Simulation summary

Compound & Symmetry & Case & Theory & Result \\
\hline
Y$_{4}$HfZrP$_{6}$ & Cmmm, no. 65 & - & optB86b-vdW & N(E) within ~0.4 eV of E$_{F}$ 0.272 states/eV per atom \\
CaCu$_{4}$Cd & F$\bar{4}$3m, no. 216 & at the lattice parameters of CaCu$_{4}$In & PBEsol & lowest optical phonon frequency at Γ (imaginary shown as negative) 100.3 cm-1 \\